We ran r2SCAN meta-GGA on SrPt₆B₄ [P3̄m1, no. 164] and found that its reflectance dip wavelength is 720 nm and its reflectivity at the bottom of the spectral dip is 45 %.
We ran r2SCAN meta-GGA on HfPd₅In₂ [I4/mmm, no. 139] and found that its magnitude of CQ(In) is 119 MHz and its highest pure quadrupole resonance frequency of indium is 19.9 MHz.
We ran r²SCAN shifted to the HSE06 gap on BaWO₄ [I4₁/amd, no. 141] and found that its RI (long-wavelength limit) is 1.78, its ion-clamped dielectric constant is 3.18, its refractive index at a wavelength of 589 nm is 1.81, its long-wavelength Δn is 0.078, its birefringence at a wavelength of 589 nm is 0.083 and its Abbe number (νd) is 42. Measurements on BaWO4 (tetragonal, I41/a) find a refractive index of 1.84 (at 1064 nm).
When MgFe₆Ge₆ [Immm, no. 71] is calculated with r2SCAN meta-GGA, the nearest-neighbour Fe–Ge distance is 2.49 angstrom, the minimum Ge–Ge interatomic distance is 2.57 angstrom and the nearest-neighbour Mg–Ge distance is 2.76 angstrom.